Computed values

a bilayer of GaSe-type GaInSe2 (Se-Ga-In-Se from the bottom) on GaSe-type GaInSe2 (Se-In-Ga-Se from the bottom) midway between AbbA BaaB and AbbA CbbC stacking (sites lettered from the bottom, anions in capitals) was studied in rev-vdW-DF2 (remark: not checked against measurements; sensitive to the choice of valence shells), where its relative energy with respect to AbbA BaaB stacking equals 13.15 meV per unit cell and its vdW gap d_vdW (atomic plane to atomic plane) equals 3.264 Å. Within optB86b-vdW, a bilayer of GaSe-type GaInS2 (S-Ga-In-S from the bottom) midway between AbbA BaaB and AbbA CbbC stacking (sites lettered from the bottom, anions in capitals) (remark: not checked against measurements) is found to have a relative energy with respect to AbbA BaaB stacking of 14.69 meV per unit cell, a vdW gap d_vdW (atomic plane to atomic plane) of 3.155 Å and an electrostatic potential step Δφ across the slab (vacuum above minus below) of -668.3 mV.